Calculated properties

α-quartz SiO2(0001) with 9.7 geminal silanols per nm², band of the rock of CH3 bonded to Si (the highest in wavenumber of 3 such; 3 modes per cell) at the reacting site after the step O-H* + SiMe3(NMe2) → O-SiMe3* + HNMe2, 1.4 nm² cell by PBEsol (remark: such values missed their lab check in r2SCAN+rVV10; the product may have lower forms) → ω_harm (intensity-weighted mean) 845 1/cm